Simulation summary

Within PET-MAD-S 1.6 (machine-learned potential), Ba2Rh (P-3m1) is found to have a lowest q = 0 optical phonon frequency ν_opt (minus sign if imaginary) of 13.90 1/cm. Within PBEsol, the (001) surface of Hf2CoN2 (I4/mmm) (5.8 Å film) is found to have a nearest-neighbor distance averaged over all atoms of 2.076 Å, a geometric slab thickness excluding atomic radii of 3.935 Å and a closest atom–atom distance of 1.968 Å. the (100) orthorhombic Zr3Fe surface (Cmcm, No. 63) (6.5-Å-thick slab) was studied in EAM (force field), where its surface energy γ equals 1.93 J m⁻². Within WC, a Pb atom occupying a Ge lattice site (Pb_Ge) in α-PbO2-type germanium dioxide (1 of 8 replaced) (remark: doubtful: it includes the strain energy of another functional's geometry) is found to have a substitutional energy of 3.39 eV. Within r2SCAN, orthorhombic CdSiPAs (I212121, No. 24) is found to have a ΔEf of -0.24 eV/atom. Within MS-PBEl, the (10-10) surface of Sc3Ru2Ir (P-3m1) (3.9 Å film) is found to have a workfunction of 2.51 eV. Within r2SCAN, a neutral Cu antisite on the Ga site (Cu_Ga) in tetragonal LaCuZnGa2 (I-4m2, No. 119) (25 atoms/cell) is found to have a near-Fermi-level density of states (DOS, window half-width ≈ 0.4 eV) of 0.470 states/eV per atom. A neutral Ga antisite on the In site (Ga_In) (site 1 of 4) in triclinic In4GaBAs6 (P1, No. 1) (supercell size: 36 atoms, reference: pure elements) was studied in HSE06 (remark: doubtful: it includes the strain energy of another functional's geometry), where its energy of formation equals -0.39 eV. The (100) surface of HoRu2Si2 (I4/mmm) (4.1 Å film) was studied in PBEsol+DMFT, where its maximum PM-phase persistent d-shell moment equals 0.138 μ_B, its maximum short-time (τ = 0) d-shell moment equals 1.448 μ_B and its quasiparticle mass enhancement equals 1.140. Within r2SCAN-L, Ba2BiI (R-3m) is found to have a hole conductivity effective mass (directional harmonic mean) of 0.648 m_0. Within r2SCAN, the (110) surface of Ru2NiCu (P4/mmm) (5.4 Å film) is found to have a workfunction of 4.83 eV. orthorhombic MnPd4Zn3 (Pmmm, No. 47) was studied in r2SCAN+rVV10, where its volume equals 14.0 Å3/atom.